DFT results

Al<sub>3</sub>Pt (space group P2<sub>1</sub>/m, No. 11) was studied in PET-MAD-S 1.6 (machine-learned potential), where its formation enthalpy equals -0.51 eV per atom. Ta6CN5 (space group P-31m) was studied in PET-MAD-S 1.6 (machine-learned potential), where its formation enthalpy equals -1.18 eV per atom. Within PET-OMat-S (machine-learned potential), V<sub>3</sub>B<sub>4</sub> (space group Immm, No. 71) is found to have a lowest zone-center optical phonon frequency (negative if imaginary) of 245.8 cm⁻¹. Within MACE-MPA-0 (machine-learned potential), PtRhLu (space group Imma, No. 74) is found to have a B<sub>0</sub> of 161 GPa. Al2TeS4 (space group C2/m) was studied in rVV10, where its electron band mass equals 0.38 mₑ. ZnRu<sub>2</sub>W (space group Fm-3m, No. 225) was studied in hybrid DFT (HSE06), where its lowest zone-center optical phonon frequency (negative if imaginary) equals 139.0 cm⁻¹. Within hybrid DFT (HSE06), AgPbP (space group R3m) (remark: without LO-TO splitting) is found to have an ω<sub>max</sub>(Γ) of 366 cm⁻¹. Within DFT (r2SCAN), Al<sub>2</sub>GaPAs<sub>2</sub> (space group I-4m2, No. 119) is found to have an average volume per atom of 22.0 Å3/atom. Within DFT (PBEsol), Sc2In2GaN5 (space group R3m) is found to have a B<sub>0</sub> of 200 GPa. Mn2RhB2 (space group Cmmm) (+1.5% shear strain between [010] and [001]) was studied in r2SCAN-L, where its density of states within about 0.2 eV of the Fermi energy equals 0.467 states/eV per atom, its spin polarization P close to the Fermi level equals -5.97 % and its maximum site-projected spin moment equals 2.868 μ_B. Within r2SCAN+SOC, Ti<sub>3</sub>NbN<sub>4</sub> (space group Pmmm, No. 47) (lattice fixed to that of HfTi<sub>3</sub>N<sub>4</sub>) is found to have a density of states within about 0.2 eV of the Fermi energy of 0.417 states/eV per atom. CuNi<sub>5</sub> (space group P4/mmm, No. 123) was studied in PBEsol+SOC, where its density of states within about 0.2 eV of the Fermi energy equals 1.520 states/eV per atom, its maximum site-projected spin moment equals 0.638 μ_B and its largest single-atom μ<sub>orb</sub> (magnitude) equals 0.048 μ_B. Within DFT (r2SCAN), In<sub>5</sub>Mg<sub>3</sub>Pd<sub>4</sub> (space group P-43m, No. 215) is found to have a lowest zone-center optical phonon frequency (negative if imaginary) of 83.02 cm⁻¹. ZrSrSi<sub>2</sub>O<sub>7</sub> (space group C2, No. 5) (-1% (001) biaxial strain) was studied in hybrid DFT (HSE06), where its calculated E<sub>g</sub>^dir equals 6.718 eV. GaCuMg (space group I4mm, No. 107) (lattice fixed to that of MgPdGa) was studied in hybrid DFT (HSE06), where its calculated band gap E<sub>g</sub> equals 0.00 eV. Within DFT (r2SCAN), WGaScO<sub>6</sub> (space group P-31c, No. 163) is found to have an orientationally averaged effective hole mass (harmonic average) of 1.099 mₑ. Within HSEsol, NaTaAs2 (space group I-42d) is found to have a calculated band gap E<sub>g</sub> of 1.19 eV. Sn<sub>2</sub>LaBaO<sub>6</sub> (space group Fm-3m, No. 225) was studied in DFT-LDA (remark: doubtful: the average over energy may be far from the value at the Fermi level itself, and can even change the other way), where its density of states within about 0.2 eV of the Fermi energy equals 1.079 states/eV per atom. inverse perovskite SnSr<sub>3</sub>O (uniaxial strain ∥ [001]: -1.6%) was studied in MACE-MPA-0+D3(BJ) (machine-learned potential), where its E<sub>strained</sub> − E<sub>unstrained</sub> equals 1.881 meV/atom and its stress along the uniaxial loading direction (positive for tension) equals -1.444 GPa. Fe<sub>7</sub>ZnN<sub>2</sub> (space group I4/mmm, No. 139) was studied in DFT (PBEsol), where its lowest zone-center optical phonon frequency (negative if imaginary) equals 35.07 cm⁻¹. Within DFT (r2SCAN), AuNb<sub>3</sub> (space group Pm-3n, No. 223) (+1% (110) biaxial strain) is found to have a density of states within about 0.2 eV of the Fermi energy of 1.413 states/eV per atom, an E<sub>strained</sub> − E<sub>unstrained</sub> of 2.825 meV/atom and an average in-plane stress (tensile positive) of 2.580 GPa. D022 titanium trialuminide was studied in hybrid DFT (HSE06), where its calculated band gap E<sub>g</sub> equals 0.00 eV. Measurements on TiAl3 (phase not stated) find a band gap of 0 eV (metallic, no gap). ordered Mg0.75Cd0.25S0.25Se0.25Te0.5 (space group Cm, No. 8) was studied in DFT (PBEsol), where its calculated band gap E<sub>g</sub> equals 1.49 eV. Within hybrid DFT (HSE06), SnBaSeTe (space group Pmm2, No. 25) is found to have a calculated E<sub>g</sub>^dir of 1.032 eV. Within PET-OMAD-S (machine-learned potential), PtSi<sub>3</sub>C<sub>3</sub>Sn (space group Pm, No. 6) (remark: without LO-TO splitting) is found to have an ω<sub>max</sub>(Γ) of 758 cm⁻¹. In<sub>4</sub>Rh<sub>3</sub> (space group R-3m, No. 166) was studied in DFT (PBEsol) (remark: without LO-TO splitting), where its ω<sub>max</sub>(Γ) equals 195 cm⁻¹. Within DFT (PBEsol), Ag<sub>3</sub>Na<sub>3</sub>Sb<sub>2</sub> (space group R-3m, No. 166) is found to have a B<sub>0</sub> of 30 GPa. Na2CaMgAs2 (space group P-4m2) was studied in DFT (PBEsol), where its electron band mass equals 0.14 mₑ. Sn<sub>2</sub>Ge<sub>2</sub>STe<sub>3</sub> (space group R3m, No. 160) was studied in TASK, where its electron band mass equals 0.22 mₑ. Mg<sub>4</sub>TeSe<sub>3</sub> (space group Pm-3m, No. 221) (+2% equibiaxial strain in (111), other strain components zero) was studied in PET-OMat-S (machine-learned potential), where its E<sub>strained</sub> − E<sub>unstrained</sub> equals 7.389 meV/atom and its average in-plane stress (tensile positive) equals 2.512 GPa. Within DFT (PBEsol), GaPt<sub>5</sub> (space group P-62m, No. 189) is found to have an average volume per atom of 14.9 Å3/atom. Pt<sub>3</sub>Cu (space group Pmmm, No. 47) was studied in vdW-DF-C09, where its density of states within about 0.2 eV of the Fermi energy equals 1.342 states/eV per atom and its mean Fermi velocity ⟨v<sub>F</sub>⟩ equals 2.729 10⁵ m/s.